Computed values

Calculations on LuHfPb (space group P4/nmm, No. 129) with PBEsol yield an ωln of 9.8 meV and a λ⟨ω²⟩ of 38 meV². With PBEsol, we obtain for Ac₃Th (space group P4/mmm, No. 123) an ωln of 6.5 meV, a clean-limit London penetration depth of 68 nm, a coherence length ξ of the defect-free superconductor of 30 nm, a superconducting gap anisotropy on the Fermi surface of 15 % and a λ⟨ω²⟩ of 64 meV². With PBEsol, we obtain for Nb₃Be₂ (space group P4/mbm, No. 127) an ωln of 19.0 meV, a clean-limit London penetration depth of 59 nm, a coherence length ξ of the defect-free superconductor of 47 nm, a superconducting gap anisotropy on the Fermi surface of 41 % and a λ⟨ω²⟩ of 530 meV². Calculations on LaPdSn (space group P-62m) with PBEsol yield an ωln of 10.7 meV and a λ⟨ω²⟩ of 23 meV². With PBEsol, we obtain for Zr₂AuIn (space group I4/mmm, No. 139) an ωln of 11.3 meV, a clean-limit London penetration depth of 45 nm, a coherence length ξ of the defect-free superconductor of 271 nm, a superconducting gap anisotropy on the Fermi surface of 39 % and a λ⟨ω²⟩ of 118 meV². Calculations on YIr2Al (space group R-3m) with PBEsol yield an ωln of 11.5 meV, a clean-limit London penetration depth of 80 nm, a coherence length ξ of the defect-free superconductor of 353 nm, a superconducting gap anisotropy on the Fermi surface of 82 % and a λ⟨ω²⟩ of 107 meV². With PBEsol, we obtain for LiSn₂Se₃ (space group Immm, No. 71) an ωln of 10.9 meV, a clean-limit London penetration depth of 72 nm, a coherence length ξ of the defect-free superconductor of 44 nm, a superconducting gap anisotropy on the Fermi surface of 28 % and a λ⟨ω²⟩ of 162 meV². Calculations on SrAg₂ (space group Imma, No. 74) with PBEsol yield an ωln of 9.1 meV and a λ⟨ω²⟩ of 21 meV². Calculations on LuZrGe (space group I4/mmm) with PBEsol yield an ωln of 13.7 meV, a clean-limit London penetration depth of 72 nm, a coherence length ξ of the defect-free superconductor of 100 nm, a superconducting gap anisotropy on the Fermi surface of 64 %, a λ⟨ω²⟩ of 174 meV² and a thermodynamic critical magnetic field at 0 K of 35 mT. With PBEsol, we obtain for Pt₃Bi₂ (space group R-3m, No. 166) an ωln of 8.3 meV and a λ⟨ω²⟩ of 37 meV². With PBEsol, we obtain for Ti2Hg2C (space group P-3m1) an ωln of 19.1 meV and a λ⟨ω²⟩ of 294 meV². With PBEsol, we obtain for Rh2PbBi (space group P-6m2) an ωln of 9.6 meV and a λ⟨ω²⟩ of 56 meV². Calculations on A15 Mo3Ge (space group Pm-3n) with PBEsol yield an ωln of 22.8 meV, a clean-limit London penetration depth of 42 nm, a coherence length ξ of the defect-free superconductor of 552 nm, a superconducting gap anisotropy on the Fermi surface of 38 % and a λ⟨ω²⟩ of 268 meV². Calculations on TcSn2 (space group I4/m) with PBEsol yield an ωln of 14.3 meV and a λ⟨ω²⟩ of 97 meV². Calculations on NbBe₅ (space group P6/mmm, No. 191) with PBEsol yield an ωln of 35.6 meV, a clean-limit London penetration depth of 49 nm, a coherence length ξ of the defect-free superconductor of 192 nm, a superconducting gap anisotropy on the Fermi surface of 44 % and a λ⟨ω²⟩ of 1089 meV². Calculations on CaNbO3 (space group Pnma) with PBEsol yield an ωln of 32.5 meV, a clean-limit London penetration depth of 55 nm, a coherence length ξ of the defect-free superconductor of 4736 nm and a λ⟨ω²⟩ of 599 meV².